DFT results

Formula & Space group & Case & Method & Result \\
\hline
GdRh$_{2}$ & Fd$\bar{3}$m & (111) surface plane, terminated by half a layer of Gd over Rh & r2SCAN & WF 3.53 eV \\
Hf$_{0.938}$Cr$_{0.062}$O$_{2}$ & P2$_{1}$/c & randomly substituted solid solution & r2SCAN & average magnitude of the local Cr spin moment (atomic spheres) 1.76 μB \\
ordered Ge$_{0.25}$Si$_{0.75}$O$_{2}$ & P3$_{2}$21 & vanadium atom occupying a Ge lattice site, at the chemical potential limit most favorable to the defect & r²SCAN with HSE06 band edges & formation energy with the Fermi level at midgap 0.66 eV \\
indium titanate (In$_{2}$TiO$_{5}$) & Pnma & F atom occupying an O lattice site (FO), Wyckoff position 4c at (0.37, 0.25, 0.15) & r²SCAN with HSE06 band edges & charge-state transition level (+1/0) referenced to the VBM 3.68 eV; charge-state transition level (+1/0) under the CBM 0.01 eV \\